Relaxed structures from a DFT study of Si on P's site at the P core of the 90° Shockley partial in GaP (F-43m)

They can include metastable forms and reference structures, such as a clean host or a free molecule. Learned potentials proposed many of the starting structures, and made any amorphous part.

The defect in the dipole's cell (Ga288P287Si, charge -1), relaxed in r2SCAN:
576
Lattice="18.8726 -18.9398 0.0166 21.1277 18.9398 -0.0294 0 0 15.4207" pbc="T T T"
Ga 21.845 -15.379 0.011
P 15.072 -13.009 0.011
P 21.748 -13.015 0.007
Ga 17.305 -12.219 0.011
P 10.562 -9.853 0.02
P 17.278 -9.853 0.008
Ga 19.509 -9.069 0.006
P 19.547 -6.705 0.006
P 26.16 -6.721 0.002
Ga 28.377 -5.966 0.021
Ga 8.262 -5.875 0.015
Ga 21.775 -5.914 0.003
P 28.439 -3.597 0.016
P 34.831 -3.648 -0.008
P 8.176 -3.513 0.013
P 21.9 -3.55 0.001
Ga 3.651 -2.755 0.014
Ga 17.5 -2.753 0
P 17.838 -0.406 0
Ga 1.046 0.399 0.015
Ga 7.591 0.392 0.047
P 34.078 2.718 0.004
P 20.34 2.758 -0.003
P 13.814 2.886 -0.009
Ga 16.006 3.61 0.001
Ga 36.304 3.568 -0.012
P 22.685 5.902 -0.002
P 29.431 5.869 0.034
P 16.077 5.951 0.006
Ga 18.287 6.73 0.008
Ga 24.913 6.714 0.002
Ga 31.675 6.694 0
P 11.667 9.047 -0.01
P 18.287 9.082 -0.014
P 24.98 9.078 -0.002
Ga 13.878 9.807 0.028
Ga 20.512 9.866 0.008
Ga 27.198 9.863 0
P 27.168 12.236 -0.006
Ga 16.053 12.94 -0.005
Ga 22.673 13.011 -0.002
P 22.564 15.379 -0.022
Ga 18.123 16.15 -0.02
P 3.293 -0.398 0.067
Ga 29.413 3.48 0.088
P 13.852 12.156 0.068
Ga 30.66 -2.895 0.224
Ga 13.39 0.587 0.232
P 31.26 -0.6 0.749
Ga 11.165 0.583 1.292
P 33.326 -0.599 1.642
P 11.773 -3.426 1.788
P 10.553 2.829 1.824
P 16.321 -16.166 1.935
Ga 18.54 -15.368 1.939
P 18.427 -13.01 1.936
P 25.041 -12.983 1.913
Ga 13.913 -12.248 1.94
Ga 20.646 -12.224 1.934
P 13.911 -9.862 1.933
P 20.613 -9.863 1.931
P 27.217 -9.863 1.915
Ga 16.156 -9.065 1.937
Ga 22.828 -9.07 1.931
Ga 29.439 -9.145 1.929
P 29.432 -6.808 1.936
P 16.198 -6.693 1.94
P 22.858 -6.712 1.929
P 9.451 -6.627 1.939
Ga 18.445 -5.911 1.935
Ga 25.075 -5.94 1.927
Ga 11.709 -5.812 1.874
P 25.169 -3.578 1.922
P 4.83 -3.517 1.948
P 18.575 -3.547 1.939
Ga 33.751 -2.924 1.933
Ga 27.382 -2.823 1.937
Ga 14.124 -2.697 1.903
Ga 20.823 -2.746 1.925
P 27.708 -0.462 1.868
P 21.149 -0.395 1.907
Ga 23.413 0.409 1.858
Ga 37.75 0.413 1.893
P 4.07 2.764 1.921
P 17.038 2.75 1.927
P 23.699 2.757 1.911
Ga 32.835 3.439 1.932
Ga 25.974 3.531 1.919
Ga 6.241 3.609 1.889
Ga 19.248 3.554 1.927
Ga 12.717 3.669 1.898
P 32.793 5.843 1.92
P 19.363 5.896 1.927
P 26.052 5.902 1.924
P 12.765 5.996 1.924
Ga 8.369 6.737 1.873
Ga 14.983 6.716 1.933
Ga 21.58 6.732 1.926
P 14.987 9.059 1.95
Si 21.616 9.081 1.925
P 28.339 9.071 1.938
Ga 17.2 9.835 1.931
Ga 23.829 9.867 1.925
P 17.152 12.195 1.931
P 23.831 12.246 1.919
Ga 19.356 12.994 1.919
Ga 26.039 13.057 1.923
P 19.229 15.36 1.907
Ga 21.423 16.166 1.903
P 21.101 18.531 1.905
Ga 9.439 -9.024 1.952
Ga 31.63 -6.061 2.039
Ga 7.059 -2.677 1.979
P 14.637 -0.385 1.977
Ga 4.446 0.406 1.978
Ga 16.834 0.393 1.952
Ga 28.304 6.681 1.965
P 6.734 -0.322 2.098
P 30.489 2.658 2.067
P 31.587 -3.72 2.172
Ga 29.859 0.368 2.377
P 11.317 -0.349 3.521
Ga 26.602 0.387 3.747
Ga 34.297 0.39 3.715
Ga 26.117 -9.116 3.847
P 12.816 -6.629 3.834
Ga 24.121 -2.768 3.846
Ga 10.755 -2.641 3.769
P 24.397 -0.411 3.821
P 36.591 -0.411 3.759
Ga 1.068 0.404 3.839
P 34.048 2.74 3.837
P 13.744 2.764 3.814
P 20.353 2.759 3.849
P 7.281 2.889 3.838
Ga 15.953 3.547 3.848
Ga 36.298 3.556 3.825
Ga 9.479 3.654 3.768
P 22.698 5.903 3.848
P 9.467 5.994 3.795
Ga 11.673 6.741 3.849
Ga 18.265 6.702 3.844
P 24.999 9.097 3.849
Ga 20.502 9.852 3.84
P 27.222 12.293 3.846
Ga 22.663 13.001 3.833
P 22.549 15.369 3.832
Ga 18.123 16.17 3.824
P 19.647 -16.173 3.864
Ga 21.854 -15.378 3.868
P 15.068 -13.02 3.862
P 21.745 -13.021 3.861
Ga 17.303 -12.227 3.861
Ga 23.949 -12.231 3.855
P 10.562 -9.861 3.874
P 17.279 -9.862 3.86
P 23.908 -9.878 3.856
Ga 19.509 -9.075 3.858
Ga 12.794 -9.021 3.854
P 26.118 -6.775 3.854
P 19.55 -6.712 3.857
Ga 28.338 -6.092 3.862
Ga 15.082 -5.87 3.866
Ga 21.774 -5.916 3.855
Ga 8.334 -5.769 3.873
P 28.33 -3.77 3.851
P 21.896 -3.556 3.851
P 34.839 -3.622 3.877
P 15.182 -3.501 3.874
P 8.359 -3.354 3.875
Ga 3.629 -2.765 3.862
Ga 17.474 -2.736 3.864
P 3.295 -0.404 3.862
P 17.833 -0.391 3.913
Ga 13.528 0.387 3.886
Ga 20.088 0.407 3.866
P 27.075 2.717 3.871
Ga 22.598 3.555 3.852
P 16.049 5.906 3.859
P 29.426 5.862 3.918
Ga 24.927 6.724 3.85
Ga 31.676 6.682 3.856
P 11.663 9.077 3.856
P 18.276 9.059 3.871
Ga 13.886 9.799 3.884
Ga 27.223 9.899 3.868
P 13.869 12.137 3.925
P 20.445 12.224 3.863
Ga 16.053 12.956 3.864
Ga 29.398 3.474 3.984
Ga 30.446 -2.924 4.101
Ga 7.726 0.582 4.099
P 29.878 -0.615 4.645
Ga 9.946 0.576 5.163
P 27.804 -0.606 5.513
P 33.418 -0.464 5.69
Ga 37.725 0.402 5.699
P 10.521 2.822 5.68
Ga 12.724 3.574 5.748
Ga 8.372 6.729 5.738
P 21.113 18.542 5.732
P 16.299 -16.174 5.784
Ga 18.527 -15.38 5.79
P 18.419 -13.018 5.792
P 25.039 -12.982 5.795
Ga 13.947 -12.21 5.79
Ga 20.64 -12.232 5.79
P 20.606 -9.87 5.788
P 27.219 -9.865 5.775
P 13.928 -9.837 5.779
Ga 16.17 -9.057 5.786
Ga 22.82 -9.079 5.781
Ga 29.434 -9.123 5.801
Ga 9.446 -9.027 5.804
P 29.43 -6.784 5.81
P 16.21 -6.692 5.781
P 22.846 -6.723 5.784
P 9.452 -6.632 5.798
Ga 25.063 -5.966 5.782
Ga 18.454 -5.912 5.784
Ga 11.707 -5.814 5.781
P 4.798 -3.556 5.783
P 18.585 -3.552 5.78
P 25.136 -3.612 5.781
P 11.762 -3.424 5.778
Ga 27.344 -2.915 5.761
Ga 20.831 -2.752 5.781
Ga 33.732 -2.832 5.788
Ga 7.015 -2.699 5.782
Ga 14.084 -2.674 5.823
P 21.16 -0.402 5.787
Ga 4.289 0.397 5.82
Ga 16.686 0.408 5.832
Ga 23.392 0.411 5.77
P 4.063 2.766 5.783
P 17.027 2.759 5.781
P 23.689 2.756 5.785
Ga 32.918 3.547 5.804
Ga 6.243 3.609 5.787
Ga 19.255 3.553 5.772
Ga 25.947 3.554 5.776
P 12.752 5.93 5.763
P 19.36 5.915 5.776
P 26.045 5.918 5.783
P 32.842 5.914 5.781
Ga 14.964 6.692 5.787
Ga 21.586 6.714 5.765
Ga 28.295 6.702 5.821
P 14.966 9.041 5.815
P 21.602 9.077 5.79
P 28.344 9.083 5.8
Ga 17.174 9.823 5.782
Ga 23.832 9.852 5.765
P 17.153 12.181 5.784
P 23.799 12.222 5.766
Ga 19.345 13.018 5.772
Ga 26.024 13.022 5.765
P 19.225 15.382 5.763
Ga 21.425 16.175 5.756
Ga 31.637 -6.048 5.864
P 31.604 -3.705 5.949
P 6.477 -0.383 5.855
P 14.391 -0.323 5.941
P 30.685 2.705 5.926
Ga 31.283 0.41 6.23
P 9.793 -0.373 7.372
Ga 10.4 -2.666 7.616
P 24.552 -0.414 7.635
Ga 26.854 0.388 7.584
Ga 34.531 0.377 7.572
Ga 9.494 3.624 7.624
P 19.638 -16.175 7.72
Ga 21.844 -15.379 7.722
P 15.072 -13.009 7.72
P 21.747 -13.015 7.718
Ga 17.306 -12.218 7.721
Ga 23.945 -12.192 7.71
P 10.566 -9.854 7.734
P 17.279 -9.853 7.718
P 23.919 -9.842 7.71
Ga 19.509 -9.069 7.716
Ga 26.136 -9.077 7.701
Ga 12.806 -9.045 7.711
P 12.844 -6.668 7.688
P 19.547 -6.705 7.716
P 26.159 -6.722 7.711
Ga 28.376 -5.966 7.73
Ga 8.262 -5.876 7.726
Ga 15.103 -5.896 7.711
Ga 21.776 -5.915 7.714
P 21.901 -3.551 7.711
P 28.439 -3.597 7.726
P 34.829 -3.645 7.704
P 8.174 -3.515 7.723
P 15.231 -3.536 7.706
Ga 3.651 -2.758 7.722
Ga 17.501 -2.751 7.711
Ga 24.131 -2.759 7.705
P 17.839 -0.403 7.711
P 36.734 -0.415 7.66
Ga 1.046 0.398 7.725
Ga 20.07 0.409 7.694
P 27.115 2.734 7.677
P 34.078 2.719 7.714
P 7.332 2.774 7.694
P 20.34 2.762 7.705
P 13.816 2.887 7.702
Ga 16.008 3.61 7.709
Ga 22.581 3.565 7.703
Ga 36.305 3.568 7.698
P 22.684 5.923 7.706
P 29.434 5.867 7.745
P 9.461 5.966 7.66
P 16.076 5.952 7.716
Ga 11.673 6.708 7.689
Ga 18.284 6.724 7.705
Ga 24.923 6.706 7.712
Ga 31.678 6.693 7.711
P 11.661 9.047 7.702
P 18.294 9.077 7.713
P 24.956 9.072 7.707
Ga 13.869 9.809 7.74
Ga 20.511 9.862 7.709
Ga 27.19 9.864 7.72
P 20.46 12.228 7.701
P 27.163 12.234 7.703
Ga 16.048 12.943 7.703
Ga 22.676 13.014 7.694
P 22.562 15.379 7.687
Ga 18.119 16.156 7.692
P 3.292 -0.401 7.777
Ga 7.589 0.389 7.758
Ga 29.416 3.478 7.8
P 13.848 12.158 7.78
Ga 30.659 -2.895 7.933
Ga 13.392 0.588 7.942
P 31.26 -0.6 8.458
Ga 11.166 0.582 9.002
P 33.324 -0.597 9.352
P 11.774 -3.425 9.498
P 10.554 2.828 9.534
P 16.321 -16.164 9.645
Ga 18.54 -15.368 9.649
P 18.428 -13.01 9.646
P 25.039 -12.984 9.623
Ga 13.915 -12.248 9.65
Ga 20.646 -12.224 9.644
P 13.915 -9.862 9.644
P 20.613 -9.863 9.642
P 27.212 -9.864 9.626
Ga 16.159 -9.065 9.648
Ga 22.828 -9.071 9.641
Ga 29.432 -9.144 9.639
P 29.428 -6.808 9.646
P 22.859 -6.713 9.639
P 9.451 -6.628 9.649
Ga 18.446 -5.911 9.645
Ga 25.076 -5.943 9.637
Ga 11.71 -5.811 9.584
P 25.171 -3.582 9.632
P 18.576 -3.546 9.649
Ga 33.748 -2.922 9.643
Ga 27.383 -2.825 9.648
Ga 14.126 -2.694 9.614
Ga 20.823 -2.746 9.635
P 27.71 -0.465 9.578
P 21.15 -0.394 9.617
Ga 23.414 0.407 9.567
Ga 37.75 0.416 9.603
P 4.069 2.762 9.631
P 17.046 2.763 9.637
P 23.701 2.758 9.621
Ga 32.837 3.439 9.642
Ga 25.979 3.526 9.629
Ga 6.239 3.607 9.599
Ga 19.261 3.561 9.637
Ga 12.718 3.669 9.608
P 32.795 5.842 9.63
P 19.363 5.921 9.637
P 26.056 5.898 9.635
P 12.764 5.996 9.635
Ga 8.367 6.736 9.583
Ga 14.982 6.716 9.644
Ga 21.585 6.717 9.637
P 21.613 9.079 9.636
P 28.338 9.068 9.648
Ga 17.188 9.841 9.642
Ga 23.84 9.869 9.635
P 17.146 12.198 9.641
P 23.808 12.238 9.629
Ga 19.347 13 9.63
Ga 26.036 13.042 9.634
P 19.227 15.363 9.617
Ga 21.422 16.166 9.614
P 21.1 18.53 9.615
Ga 9.441 -9.024 9.662
P 16.199 -6.693 9.651
Ga 31.625 -6.059 9.749
P 4.82 -3.531 9.658
Ga 7.053 -2.686 9.689
P 14.641 -0.38 9.687
Ga 4.443 0.404 9.688
Ga 16.839 0.4 9.662
Ga 28.31 6.678 9.675
P 14.981 9.059 9.66
P 6.73 -0.33 9.809
P 30.492 2.656 9.777
P 31.584 -3.718 9.882
Ga 29.86 0.366 10.088
P 11.318 -0.349 11.231
Ga 34.295 0.391 11.426
P 12.817 -6.628 11.544
Ga 10.755 -2.641 11.478
P 24.399 -0.415 11.527
P 36.589 -0.408 11.469
Ga 26.603 0.385 11.456
P 34.049 2.741 11.548
P 13.746 2.765 11.524
P 7.281 2.886 11.547
Ga 36.298 3.556 11.536
Ga 9.479 3.653 11.478
P 9.466 5.993 11.505
P 22.547 15.368 11.544
Ga 18.119 16.176 11.533
P 19.646 -16.174 11.575
Ga 21.853 -15.379 11.578
P 15.068 -13.02 11.573
P 21.744 -13.021 11.572
Ga 17.303 -12.226 11.572
Ga 23.949 -12.231 11.565
P 10.566 -9.862 11.581
P 17.28 -9.862 11.571
P 23.907 -9.878 11.567
Ga 19.51 -9.075 11.569
Ga 26.115 -9.117 11.559
Ga 12.797 -9.021 11.563
P 26.118 -6.776 11.566
P 19.55 -6.712 11.568
Ga 28.337 -6.093 11.574
Ga 15.083 -5.869 11.576
Ga 21.775 -5.917 11.565
Ga 8.334 -5.77 11.583
P 28.33 -3.771 11.563
P 21.896 -3.557 11.56
P 34.836 -3.619 11.586
P 15.183 -3.5 11.584
P 8.356 -3.357 11.585
Ga 3.629 -2.768 11.576
Ga 24.122 -2.771 11.555
Ga 17.475 -2.735 11.574
P 3.294 -0.407 11.573
P 17.834 -0.388 11.624
Ga 1.067 0.403 11.55
Ga 13.53 0.388 11.597
Ga 20.089 0.408 11.576
P 27.078 2.715 11.581
P 20.353 2.763 11.562
Ga 15.955 3.547 11.56
Ga 22.595 3.561 11.554
P 16.048 5.907 11.57
P 22.697 5.925 11.561
P 29.429 5.86 11.628
Ga 11.671 6.741 11.559
Ga 18.262 6.697 11.568
Ga 24.936 6.716 11.562
Ga 31.679 6.682 11.566
P 11.657 9.077 11.564
P 18.282 9.055 11.565
P 24.977 9.091 11.562
Ga 13.877 9.8 11.592
Ga 20.5 9.85 11.56
Ga 27.216 9.901 11.569
P 13.865 12.139 11.634
P 20.452 12.216 11.557
P 27.218 12.291 11.557
Ga 16.048 12.959 11.576
Ga 22.667 13.005 11.558
Ga 29.401 3.472 11.694
Ga 30.446 -2.924 11.813
Ga 7.726 0.578 11.808
P 29.878 -0.615 12.357
Ga 9.946 0.575 12.871
P 27.804 -0.606 13.224
P 33.418 -0.464 13.401
Ga 37.725 0.402 13.41
P 10.521 2.821 13.389
Ga 8.372 6.729 13.448
P 21.113 18.542 13.443
P 16.299 -16.174 13.495
Ga 18.527 -15.38 13.501
P 18.419 -13.018 13.502
P 25.039 -12.982 13.505
Ga 13.947 -12.21 13.501
Ga 20.64 -12.232 13.501
P 20.606 -9.87 13.499
P 27.219 -9.865 13.487
P 13.928 -9.837 13.489
Ga 16.17 -9.057 13.496
Ga 22.82 -9.079 13.492
Ga 29.434 -9.123 13.513
Ga 9.446 -9.027 13.507
P 29.43 -6.785 13.521
P 16.21 -6.692 13.491
P 22.846 -6.723 13.495
P 9.452 -6.632 13.507
Ga 25.063 -5.966 13.494
Ga 18.454 -5.912 13.494
Ga 11.707 -5.814 13.49
P 4.798 -3.556 13.496
P 18.585 -3.552 13.49
P 25.136 -3.612 13.492
P 11.762 -3.423 13.488
Ga 27.344 -2.915 13.473
Ga 20.831 -2.752 13.49
Ga 33.732 -2.832 13.5
Ga 7.015 -2.699 13.494
Ga 14.085 -2.674 13.533
P 21.16 -0.402 13.496
Ga 4.289 0.397 13.531
Ga 16.687 0.408 13.544
Ga 23.392 0.412 13.472
P 4.063 2.766 13.493
P 17.027 2.759 13.493
P 23.689 2.756 13.483
Ga 32.918 3.547 13.515
Ga 6.243 3.609 13.496
Ga 12.724 3.574 13.458
Ga 19.255 3.553 13.489
Ga 25.947 3.555 13.483
P 12.752 5.93 13.473
P 19.36 5.915 13.494
P 26.045 5.918 13.497
P 32.843 5.914 13.492
Ga 14.963 6.692 13.501
Ga 21.586 6.715 13.497
Ga 28.295 6.703 13.529
P 14.965 9.041 13.512
P 21.601 9.078 13.476
P 28.344 9.084 13.497
Ga 17.173 9.823 13.493
Ga 23.831 9.852 13.497
P 17.152 12.181 13.489
P 23.8 12.222 13.484
Ga 19.344 13.018 13.482
Ga 26.024 13.022 13.482
P 19.225 15.382 13.462
Ga 21.425 16.175 13.471
Ga 31.637 -6.049 13.576
P 6.478 -0.383 13.566
P 30.685 2.705 13.637
P 31.604 -3.705 13.66
P 14.391 -0.323 13.652
Ga 31.283 0.41 13.942
P 9.794 -0.372 15.081
Ga 10.401 -2.665 15.325
P 24.55 -0.41 15.342
Ga 26.852 0.391 15.294
Ga 34.532 0.375 15.282
Ga 9.495 3.625 15.333
P 19.638 -16.175 15.431
Ga 23.945 -12.192 15.421
P 23.921 -9.841 15.421
Ga 26.137 -9.076 15.413
Ga 12.803 -9.046 15.42
P 12.843 -6.669 15.398
Ga 15.102 -5.897 15.421
P 15.23 -3.538 15.416
Ga 24.13 -2.756 15.414
P 36.735 -0.419 15.37
Ga 20.069 0.408 15.404
P 27.112 2.736 15.387
P 7.332 2.776 15.403
Ga 22.585 3.56 15.405
P 9.463 5.966 15.37
Ga 11.675 6.708 15.399
P 20.452 12.237 15.394
